{"compound": "thermal ALD of Ir on Ir(111) from Ir(cod)Cp, then chd", "system": "doses: 10 Pa for 2 s then 100 Pa for 10 s, with 5 s purges, chd: 1,3-cyclohexadiene, cod: 1,5-cyclooctadiene", "method": "a mean-field microkinetic model on optB88-vdW//rev-vdW-DF2 (worse than guessing on published processes)", "remark": "this model missed its lab check; the model has no sink for the precursor's carbon, so any that stays limits growth; no growth of Ir, with solid C favoured; that may be false, as this functional puts deposition too far uphill", "net Ir growth per cycle (200 °C) [atoms/nm²]": 0.00, "net Ir growth per cycle (300 °C) [atoms/nm²]": 0.00, "net Ir growth per cycle (400 °C) [atoms/nm²]": 0.00}
{"compound": "IrSi deposition on the Si-terminated (011) face of IrSi (indexed with b < a < c) by thermal ALD with successive exposures to Ir(CH₂CHCH₂)(CO)₃ and SiH₂I₂", "system": "doses: 10 Pa for 2 s then 100 Pa for 10 s, with 5 s purges", "method": "a mean-field microkinetic model on RPBE//rev-vdW-DF2 (worse than guessing on published processes)", "remark": "this model missed its lab check; growth from the precursor alone may be false; the model has no sink for the precursor's carbon, so any that stays limits growth; some by-products' volatility is assumed; self-limited growth, off the film's composition, with solid C favoured; not yet steady", "net Ir growth per cycle (200 °C) [atoms/nm²]": 0.41, "net Si growth per cycle (200 °C) [atoms/nm²]": 0.083}